DFT results

Task: estimate the PBEsol on r²SCAN geometries result for substitutional hafnium on an nickel site in a-Ni50Zr50 (averaged over the different sites) (remark: not checked against measurements; a learned potential made the glass; only 1 site gave a value; sites were chosen for an easy hop of the host's atom).
Answer: vacancy exchange barrier with a neighboring Ni vacancy 0.12 eV